Calculated properties

With r2SCAN, we obtain for Pd2InAl [P4/mmm] a lowest plasma frequency ω$_{p}$ along any direction of 6.74 eV, a highest Drude plasma frequency along any direction of 7.73 eV, a plasma frequency for light polarized along a of 7.73 eV, a b-axis plasma frequency of 7.73 eV, an intraband plasma frequency for c-axis polarisation of 6.74 eV and a root mean square Fermi velocity of 10.59 10⁵ m/s.

Calculations on C3 Cr2 Ta2 (101) [C2/m] (non-spin-polarized) with PBEsol yield an electron work function of 3.9 eV.

With Boltzmann equation in PET-OMat, on a structure that the potential relaxed and DFT didn't, with Ti's mass set to 12, we obtain for O4 Ti1 V2 [C2/m] (temperature: 300, mass of: Ti, mass: 12.0) (remark: without scattering by spins) a lattice thermal conductivity along the b axis at 300 K from the Boltzmann transport equation using a machine-learning potential with the atomic mass of one element changed of 12.23 W/m·K and a κ$_{lat}$,c (300 K, BTE, ML potential, mass substitution on one element) of 9.31 W/m·K.

With r2SCAN, we obtain for Co4 Ge1 Tc3 (112) [I4/mmm] a surface energy per unit area of 2.4 J/m^2.

Calculations on Ga1 Te1 Y2 [Cmcm] with r2SCAN yield a ρ of 5.87 g cm⁻³, an energy above the convex hull of competing phases of 8 meV/atom, an atomisation energy per atom of 4.53 eV per atom and a DOS(E$_{F}$) of 0.59 per eV per atom.

With PBEsol, we obtain for the (102) surface of Y3NiGe2 [Pnma] (no spin) a surface energy per unit area of 1.3 J/m^2.

Calculations on Ba3HfNb4O15 [P4bm] with r2SCANh yield an ε$_{∞}$ of 4.65, a lowest optical phonon frequency at Γ of 18 cm⁻¹ and a highest zone-centre vibrational frequency including the LO shift of 896 cm⁻¹.

Calculations on Be2 Ge2 P1 Sb3 [C2] (carriers: both) with HSE06 yield a minimum direct CB1–CB2 splitting near the CBM (HSE06, up to 5 eV) of 0.05 eV, a hole mass m$_{h}$ along the lowest-mass direction with the HSE06 hybrid functional of 0.10 m₀, a m$_{h}$* in the heaviest direction (HSE06) of 0.88 m₀, an assured hole density-of-states effective mass (HSE06) of 0.25 m₀, a p-type Fermi surface complexity factor calculated with the HSE06 hybrid functional of 1.3 and an assured p-type complexity factor at the HSE06 level of 1.3.

Calculations on Sc2HfSe4 [Cmmm] with r2SCAN+rVV10 yield a V/N of 22 Å³/atom.

Calculations on Ba1 Cu1 Te2 (113) [P4/nmm] with r2SCAN yield an electron work function of 4.6 eV.

Measurements on Ga2 Te3 (α, F-43m) find a formation enthalpy of -239 kJ/mol. With HSE06+D3, we obtain for Ga2 Te3 [Cc] a formation energy of -0.4 eV per atom.

Calculations on Ba2 Sb2 Zn1 [Ibam] with HSE06 yield a calculated E$_{gap}$ of 0.8 eV.

With AMSET without the carriers' screening of phonons (r2SCAN's bands fitted to HSE06's, with spin-orbit coupling), we obtain for chalcopyrite ZnSiAs$_{2}$ an AMSET-calculated hole mobility μ$_{h}$ at 600 K of 125 cm²/Vs, a peak thermoelectric power factor (PF) for holes calculated with AMSET at 600 K of 39.2 μW/(cm K²), a p-type Seebeck coefficient S (10¹⁹ cm⁻³, 600 K, AMSET) of 358 μV/K, a p-type zT_max at 600 K for an assumed κ$_{lat}$ of 0.97, a hole mobility μ$_{h}$ at 600 K along the second-highest-mobility axis (AMSET) of 116 cm²/Vs and an intrinsic hole–polar-phonon scattering rate at 600 K of 28.4 per ps.

With r2SCAN+rVV10, we obtain for Ba1 Cu1 La1 Te3 [Pnma] a magnetic moment per atom of 0.0 μB/atom.

With r2SCAN, we obtain for Zr2SeS2 [C2/m] a ρ of 5.03 g cm⁻³, an energy above the convex hull of competing phases of 11 meV/atom, an atomisation energy per atom of 5.73 eV per atom and a DOS(E$_{F}$) of 0.47 per eV per atom.

With optB86b-vdW, we obtain for Ba1 N2 Zr1 [P4/nmm] a formation energy of -1.5 eV per atom.

With r2SCAN, we obtain for CaF2-type UN$_{2}$ a compression modulus of 270 GPa.

With Eliashberg theory (on r2SCAN's linear response, with PBEsol's spin-orbit correction), we obtain for Pd1 Pt2 Sb2 [R$\bar{3}$m] an electronic heat capacity coefficient calculated with r2SCAN, after any correction for spin-orbit interaction of 6.49 mJ/(mol K²), a T$_{c}$ (anisotropic Eliashberg, r2SCAN, any SOC correction included) of 0.6 K, a λ$_{ep}$ of 0.50, a superconducting transition temperature from isotropic Eliashberg theory of 0.6 K, a London magnetic penetration depth of the defect-free crystal (r2SCAN plus any SOC correction) of 38 nm and a clean-limit coherence length (r2SCAN, with any SOC correction) of 1430 nm.

With HSE06, we obtain for Cd3 S2 Te1 [Fdd2] a calculated direct band gap of 1.67 eV.

With HSE06, with r2SCAN's spin-orbit correction, we obtain for Ba5 O21 Si8 [Cc] (wavelength: 193, thickness: 2000, diameter: 80, bias: 5, gap: HSE06, bands: semilocal) a calculated bandgap of the photodiode absorber of 6.29 eV.

Calculations on senarmontite (Sb$_{2}$O$_{3}$) with HSE06, with r2SCAN's spin-orbit correction yield a calculated bandgap of the photodiode absorber of 3.96 eV.

With r2SCAN+rVV10, we obtain for In1 La1 Pd1 [P$\bar{6}$2m] a formation energy of -0.9 eV per atom.

With r2SCAN, we obtain for In3 Li6 Tl1 [P2$_{1}$/m] a ρ of 5.17 g cm⁻³, an energy above the convex hull of competing phases of 30 meV/atom, an atomisation energy per atom of 2.19 eV per atom and a DOS(E$_{F}$) of 0.26 per eV per atom.

With r2SCAN, we obtain for Sr1 Te2 (213) [I4/mcm] a surface energy per unit area of 0.5 J/m^2.